DFT results

DFT (r2SCAN) run on BaCa₂Sn (001) in No. 63, 18.0 Å film finished: work function = 2.38 eV
PET-OMAD-S (machine-learned potential) run on Rh2As2TeSe in P21 finished: bulk modulus = 131 GPa
DFT (r2SCAN) run on Ir₃Cu₄Al₃ in No. 10 finished: calculated band gap = 0.00 eV
DFT-PBEsol run on AgCuAl₂Te₄ (100) in No. 121, 9.1 Å film finished: electron affinity = 4.40 eV
HSEsol run on Sc₂VNi₉ in No. 123, W replacing vanadium, 1 in 4 finished: density of states within about 0.4 eV of the Fermi level = 0.250 states/eV per atom
hybrid DFT (HSE06) run on Mn₆N in No. 12 finished: density of states within about 0.4 eV of the Fermi level = 0.753 states/eV per atom
r²SCAN+SOC run on Zr2Ni3Sn2 in R3m finished: density of states within about 0.4 eV of the Fermi level = 0.485 states/eV per atom
DFT (r2SCAN) run on In7AlP7As in Pm, neutral P vacancy (site 3 of 7), 32-atom cell finished: mean outward shift of the defect site's first shell of neighbours = -0.122 Å, largest shift of a host atom = 0.572 Å
BEEF-vdW run on Hf2TaTiV4Ge4 in Amm2 (remark: doubtful: the average over energy may be far from the value at the Fermi level itself, and can even change the other way) finished: density of states within about 0.4 eV of the Fermi level = 0.498 states/eV per atom
DFT-PBEsol run on Y6Ge3Se2Te in C2/m, neutral Ge vacancy (site 1 of 2), 36-atom cell finished: density of states within about 0.4 eV of the Fermi level = 0.264 states/eV per atom
DFT-PBEsol run on LaMn₂SiN (100) in No. 63, 7.6 Å film (remark: not the ground state) finished: mean distance to the nearest neighbour = 2.058 Å, distance between the film's outermost nuclei = 5.668 Å, shortest distance between two atoms = 1.772 Å
DFT (r2SCAN) run on ScCoP in No. 157, neutral Co vacancy, 27-atom cell, from the pure elements finished: formation energy = 0.75 eV
DFT-PBEsol run on Sc₂RuIr, (110)-oriented film, about 9 Å thick, with Ag for the outermost Ir finished: density of states within about 0.2 eV of the Fermi level = 0.597 states/eV per atom
DFT (r2SCAN) run on Sr₂Rh₃Sb₄ (001) in No. 69, 13.3 Å film finished: density of states within about 0.2 eV of the Fermi level = 0.583 states/eV per atom
MS-PBEl run on BaPtZn3 in Cmc21, (110) surface, 8.1 Å film (remark: doubtful: it includes the strain energy of another functional's geometry) finished: surface energy = 0.65 J/m2
r²SCAN+D4 run on BiSbTe₃ in No. 160 finished: calculated smallest direct gap = 0.472 eV
hybrid DFT (HSE06) run on CoCu (10-11) in No. 166, 6.4 Å film finished: largest spin moment on one atom = 2.026 μB
r²SCAN+SOC run on ScZrSnC in No. 164, Lu replacing Sc, 1 in 8 (remark: doubtful: it includes the strain energy of another functional's geometry) finished: substitution energy = 0.20 eV
DFT-PBEsol run on SrYCuS₃ (010) in No. 11, 7.7 Å film finished: surface energy = 0.87 J/m2
SOGGA run on Mg4PdAu2 in R-3m, (0001) surface, 7.3 Å film (remark: doubtful) finished: density of states within about 0.2 eV of the Fermi level = 0.416 states/eV per atom
DFT (r2SCAN) run on BaCaCdSb₂ in No. 36, Ag replacing Cd, 1 in 6 finished: lattice constant a = 4.744 Å, lattice constant b = 18.75 Å, lattice constant c = 7.475 Å, mean distance from the doped site to its 4 nearest neighbours = 2.889 Å, change in volume per atom = -0.700 %
r²SCAN+rVV10 run on Sc4Ru3Pd in P4/mmm, neutral Pd vacancy, 32-atom cell finished: density of states within about 0.4 eV of the Fermi level = 0.552 states/eV per atom
HSEsol run on Cd4MgZn3O8 in P1 finished: calculated band gap = 1.64 eV
r²SCAN+D4 run on Al₈C₃N₄ in No. 166, As replacing Al (next to 1 N), 1 in 24 (remark: doubtful: it includes the strain energy of another functional's geometry) finished: substitution energy = 4.44 eV
r²SCAN+SOC run on CaSn2Te3 in Immm (remark: doubtful: it includes the strain energy of another functional's geometry) finished: formation energy = -0.78 eV/atom
hybrid DFT (HSE06) run on Pt₅SbSi in No. 123 finished: density of states within about 0.4 eV of the Fermi level = 0.334 states/eV per atom
GAM run on Ba₃Ga₂ in No. 127, neutral Kr interstitial defect, 30-atom cell finished: density of states within about 0.4 eV of the Fermi level = 1.214 states/eV per atom
DFT-PBEsol run on V₄Fe₃CoPt₂Ni₆ in No. 5 finished: volume = 11.7 Å³/atom
rMS-RPBEl run on Mn₂Ga₂Si (10-10) in No. 164, 10.4 Å film (remark: doubtful: it includes the strain energy of another functional's geometry) finished: surface energy = 1.52 J/m2
r²SCAN+D3(BJ)-ATM+SOC run on Cd3Zn2S3Te2 in Cm finished: calculated smallest direct gap = 0.959 eV
HISS run on WAl4 in P1, Cu substituting for Al (site 5 of 7), 1 in 24 finished: density of states within about 0.4 eV of the Fermi level = 0.198 states/eV per atom
hybrid DFT (HSE06) run on V4N3 in I4/mmm finished: density of states within about 0.4 eV of the Fermi level = 0.404 states/eV per atom